DFT results

| formula | system | theory | remark | molecular adsorption energy (negative if bound) [eV] |
|---|---|---|---|---|
| W (110), bare | tetrakis(tert-butoxo)hafnium adsorbed on a full inhibitor layer of butanal (bound by butanal → C4H7O* + ½ H2; 4.0 per nm²), 1.48 nm² surface unit cell | rev-vdW-DF2//r2SCAN+rVV10 | not checked against measurements | -0.60 |
| amorphous SiO2 with 4.1 OH/nm² | tricarbonyl(2,3-dimethylbutadiene)ruthenium adsorbed on a full inhibitor layer of bis(dimethylamino)dimethylsilane (bound by SiMe2(NMe2)2 + H* → SiC4H12N* + C2H7N; 2.1 per nm²), less one molecule per cell,, 1.45 nm² surface unit cell | optB88-vdW//r2SCAN+rVV10 | not checked against measurements; one patch of a glass that a learned potential made; the reference layer relaxed to a lower form; the slab has a lower form | -0.91 |
| Ru (0001), bare | tetrakis(dimethylamido)hafnium adsorbed on a full inhibitor layer of benzaldehyde (bound by benzaldehyde → C7H5O* + ½ H2; 2.5 per nm²), less one molecule per cell,, 1.57 nm² surface unit cell | optB88-vdW//r2SCAN+rVV10 | not checked against measurements; the inhibitors move aside, over an unknown barrier | -1.01 |
| a-Si3N4 with 4.3 NH2/nm² and 4.3 NH/nm² | MoCl5 adsorbed on a full inhibitor layer of 2,2,6,6-tetramethyl-3,5-heptanedione (enol) (bound by Hthd + NH2* → C11H19O2* + NH3; 1.7 per nm²), less one molecule per cell,, 1.16 nm² surface unit cell | HSE06-D3(BJ)//r2SCAN+rVV10 | not checked against measurements; its electronic state is in doubt; one patch of a glass that a learned potential made; the adsorbed precursor is ionized, so this holds only at about one per cell; the reference layer relaxed to a lower form; the slab has a lower form | -1.08 |